Computed values

When Rh diffusing by the vacancy mechanism in NbN [P-6m2] (substitutional on the Nb site, paired with a Nb vacancy, chemical potentials limited by the elemental phases or spontaneous vacancy formation, competing compounds neglected) is calculated with PBEsol on r2SCAN geometries (remark: the same calculation in r2SCAN missed its lab check; diffusion in real samples may be far faster), the Q with thermal equilibrium vacancies (Nb-rich limit) is 5.88 eV and the Q with thermal equilibrium vacancies (N-rich limit) is 3.22 eV.
When K diffusing by the vacancy mechanism in Ti [P63/mmc] (Ti-site substitutional–vacancy pair, vacancy also on the Ti site) is calculated with PBEsol on r2SCAN geometries (remark: the same calculation in r2SCAN missed its lab check on differences between solutes; a structure wasn't relaxed in its final electronic state), the Ea for diffusion, equilibrium cv is 2.36 eV and the extrinsic diffusion activation energy (fixed vacancy concentration) is 0.14 eV.
We ran optB86b-vdW on r2SCAN geometries on Ir diffusing by the vacancy mechanism in TiSi [Pnma] (on the Si site, paired with a V_Si, axes b < c < a, rich limits from the pure elements or spontaneous vacancy formation, competing phases ignored) (remark: the same calculation in r2SCAN missed its lab check; an upper bound; diffusion in real samples may be far faster) and found that its Q with thermal equilibrium vacancies (Ti-rich limit) is 3.63 eV and its Q with thermal equilibrium vacancies (Si-rich limit) is 5.17 eV.
When Os diffusing by the vacancy mechanism in HfN [Fm-3m] (substitutional on the N site, paired with a N vacancy, chemical potentials limited by the elemental phases or spontaneous vacancy formation, competing compounds neglected) is calculated with PBEsol on r2SCAN geometries (remark: the same calculation in r2SCAN missed its lab check; diffusion in real samples may be far faster), the Q with thermal equilibrium vacancies (Hf-rich limit) is 3.16 eV and the Q with thermal equilibrium vacancies (N-rich limit) is 5.06 eV.
We ran PBEsol on r2SCAN geometries on Zr diffusing by the vacancy mechanism in ScAl [Pm-3m] (substitutional on the Sc site, paired with a Sc vacancy, chemical potentials limited by the elemental phases or spontaneous vacancy formation, competing compounds neglected) (remark: the same calculation in r2SCAN missed its lab check; the whole cell distorts, so it may depend on the cell's size; diffusion in real samples may be far faster) and found that its Q with thermal equilibrium vacancies (Sc-rich limit) is 2.92 eV and its Q with thermal equilibrium vacancies (Al-rich limit) is 1.99 eV.
When Mo migration by the vacancy mechanism in Ni2Si [Pnma] (on Ni's site, paired with a vacancy of Ni, axes b < a < c, rich limits set by the pure elements or spontaneous vacancies, ignoring other compounds) is calculated with PBEsol on r2SCAN geometries (remark: the same calculation in r2SCAN missed its lab check; diffusion in real samples may be far faster), the Q with thermal equilibrium vacancies (Ni-rich limit) is 2.92 eV and the Q with thermal equilibrium vacancies (Si-rich limit) is 1.98 eV.
We ran optB86b-vdW on r2SCAN geometries on Ni diffusing by the vacancy mechanism in Al [Fm-3m] (Al-site substitutional–vacancy pair, vacancy also on the Al site) (remark: the same calculation in r2SCAN missed its lab check on differences between solutes) and found that its Ea for diffusion, equilibrium cv is 1.38 eV and its extrinsic diffusion activation energy (fixed vacancy concentration) is 0.86 eV.
We ran r2SCAN on In diffusing by the vacancy mechanism in Ru2Al3 [I4/mmm] (substitutional on the Ru site, paired with a Ru vacancy, chemical potentials limited by the elemental phases or spontaneous vacancy formation, competing compounds neglected) (remark: this method missed its lab check; an upper bound; diffusion in real samples may be far faster) and found that its Q with thermal equilibrium vacancies (Ru-rich limit) is 5.68 eV and its Q with thermal equilibrium vacancies (Al-rich limit) is 3.76 eV.
We ran r2SCAN on Nb diffusing by the vacancy mechanism in V2AlC [P63/mmc] (Al-site substitutional–vacancy pair, vacancy also on the Al site) (remark: this method missed its lab check; diffusion in real samples may be far faster) and found that its activation energy of diffusion with equilibrium vacancies, referenced to bulk Al is 4.19 eV.
When Fe diffusing by the vacancy mechanism in Pd2Si [P-62m] (substitutional on the Pd site, paired with a Pd vacancy, chemical potentials limited by the elemental phases or spontaneous vacancy formation, competing compounds neglected) is calculated with RPBE on r2SCAN geometries (remark: the same calculation in r2SCAN missed its lab check; a lower path may be missing; diffusion in real samples may be far faster), the Q with thermal equilibrium vacancies (Pd-rich limit) is 2.25 eV and the Q with thermal equilibrium vacancies (Si-rich limit) is 1.26 eV.
When K diffusing by the vacancy mechanism in TaSi2 [P6222] (substitutional on the Si site, paired with a Si vacancy, chemical potentials limited by the elemental phases or spontaneous vacancy formation, competing compounds neglected) is calculated with optB86b-vdW on r2SCAN geometries (remark: the same calculation in r2SCAN missed its lab check; diffusion in real samples may be far faster), the Q with thermal equilibrium vacancies (Ta-rich limit) is 1.88 eV and the Q with thermal equilibrium vacancies (Si-rich limit) is 2.56 eV.
When Mn migration by the vacancy mechanism in Os [P63/mmc] (on Os's site, paired with a vacancy of Os) is calculated with optB86b-vdW on r2SCAN geometries (remark: the same calculation in r2SCAN missed its lab check on differences between solutes), the Ea for diffusion, equilibrium cv is 6.17 eV and the extrinsic diffusion activation energy (fixed vacancy concentration) is 2.87 eV.
When W diffusing by the vacancy mechanism in TaN [P-62m] (substitutional on the Ta site, paired with a Ta vacancy, chemical potentials limited by the elemental phases or spontaneous vacancy formation, competing compounds neglected) is calculated with PBEsol on r2SCAN geometries (remark: the same calculation in r2SCAN missed its lab check; may not be converged with the cell's size; a lower path may be missing; diffusion in real samples may be far faster), the Q with thermal equilibrium vacancies (Ta-rich limit) is 7.03 eV and the Q with thermal equilibrium vacancies (N-rich limit) is 4.34 eV.
We ran PBEsol on r2SCAN geometries on Zn diffusing by the vacancy mechanism in MoN [Pnma] (on the Mo site, paired with a V_Mo, axes b < c < a, rich limits from the pure elements or spontaneous vacancy formation, competing phases ignored) (remark: the same calculation in r2SCAN missed its lab check; the perfect host can distort, which makes this less sure; a structure wasn't relaxed in its final electronic state; diffusion in real samples may be far faster) and found that its Q with thermal equilibrium vacancies (Mo-rich limit) is 4.16 eV and its Q with thermal equilibrium vacancies (N-rich limit) is 3.09 eV.
We ran r2SCAN on Na migration by the vacancy mechanism in HfC [Fm-3m] (on Hf's site, paired with a vacancy of Hf, rich limits set by the pure elements or spontaneous vacancies, ignoring other compounds) (remark: this method missed its lab check; a lower path may be missing; diffusion in real samples may be far faster) and found that its Q with thermal equilibrium vacancies (Hf-rich limit) is 11.08 eV and its Q with thermal equilibrium vacancies (C-rich limit) is 9.64 eV.
We ran PBEsol on r2SCAN geometries on Fe diffusing by the vacancy mechanism in TiSi2 [Cmcm] (on the Ti site, paired with a V_Ti, axes a < c < b, rich limits from the pure elements or spontaneous vacancy formation, competing phases ignored) (remark: the same calculation in r2SCAN missed its lab check; an upper bound; diffusion in real samples may be far faster) and found that its Q with thermal equilibrium vacancies (Ti-rich limit) is 6.88 eV and its Q with thermal equilibrium vacancies (Si-rich limit) is 4.86 eV.